Simulation summary

When the Si PKA in SiGe (space group F-43m) (PKA bonded to 4 Ge, 144-atom supercell, T = 0 K, recoil about 3° off [110] and 38° from the direction to a bonded neighbor, impact parameter 0.2 Å with the Si atom 3.9 Å ahead) is calculated with r2SCAN molecular dynamics (remark: not checked against measurements; from the kinematics of one head-on collision with a free atom), the kinematic threshold energy E_th of incident Xe ions for any lasting lattice damage is 33.9 eV and the E_min of electrons to transfer E_d (any surviving defect) is 209 keV.
When a recoiling Si atom in Si (space group Fd-3m) (bonded to 4 Si, 144-atom cell at 0 K, kicked along [-1 -0.32 -0.49], 54° from pointing at a bonded neighbour, on a line that passes 0.6 Å from the Si atom 4.5 Å ahead) is calculated with r2SCAN molecular dynamics (remark: not checked against measurements; may be too low, as the damage wasn't relaxed; from the kinematics of one head-on collision with a free atom), the kinematic threshold energy E_th of incident Xe ions for any lasting lattice damage is 25.8 eV and the E_min of electrons to transfer E_d (any surviving defect) is 165 keV.